Calculated properties

[BSE on r2SCAN] ZnRe₂O₈ (zinc perrhenate) (P3̄m1): linear dichroism in O K-edge XAS = 1.61 Mb, redshift of the first oxygen K-edge peak from the conduction band onset by the Bethe-Salpeter equation = 3.7 eV
[BSE on r2SCAN] BaCdO₂ (Pnma): linear dichroism in O K-edge XAS = 1.93 Mb, redshift of the first oxygen K-edge peak from the conduction band onset by the Bethe-Salpeter equation = -0.9 eV
[BSE on r2SCAN] CaCu₂O₂ (I4₁/amd): linear dichroism in O K-edge XAS = 1.73 Mb, redshift of the first oxygen K-edge peak from the conduction band onset by the Bethe-Salpeter equation = -0.5 eV
[BSE on r2SCAN] Zn₂BeO₃ (Cmc2₁): linear dichroism in O K-edge XAS = 0.80 Mb, redshift of the first oxygen K-edge peak from the conduction band onset by the Bethe-Salpeter equation = -1.9 eV
[BSE on r2SCAN] AuIn₃O₆ (C2/m): linear dichroism in O K-edge XAS = 2.03 Mb, redshift of the first oxygen K-edge peak from the conduction band onset by the Bethe-Salpeter equation = 0.8 eV
[BSE on r2SCAN] delafossite LaCuO₂: linear dichroism in O K-edge XAS = 2.20 Mb, redshift of the first oxygen K-edge peak from the conduction band onset by the Bethe-Salpeter equation = 0.8 eV
[BSE on r2SCAN] KCrO3F (P1): linear dichroism in O K-edge XAS = 6.35 Mb, redshift of the first oxygen K-edge peak from the conduction band onset by the Bethe-Salpeter equation = 4.8 eV
[BSE on r2SCAN] jeppeite (potassium hexatitanate): linear dichroism in O K-edge XAS = 4.19 Mb, redshift of the first oxygen K-edge peak from the conduction band onset by the Bethe-Salpeter equation = 1.3 eV
[BSE on r2SCAN] KSrPO4 (Pnma): linear dichroism in O K-edge XAS = 2.43 Mb, redshift of the first oxygen K-edge peak from the conduction band onset by the Bethe-Salpeter equation = 0.5 eV
[BSE on r2SCAN] HgMoO₄ (mercuric molybdate) (C2/c): linear dichroism in O K-edge XAS = 2.14 Mb, redshift of the first oxygen K-edge peak from the conduction band onset by the Bethe-Salpeter equation = 0.3 eV
[BSE on r2SCAN] ZnBeO₂ (Pna2₁): linear dichroism in O K-edge XAS = 1.16 Mb, redshift of the first oxygen K-edge peak from the conduction band onset by the Bethe-Salpeter equation = -1.4 eV
[BSE on r2SCAN] X2-yttrium monosilicate (C2/c): linear dichroism in O K-edge XAS = 1.34 Mb, redshift of the first oxygen K-edge peak from the conduction band onset by the Bethe-Salpeter equation = 1.0 eV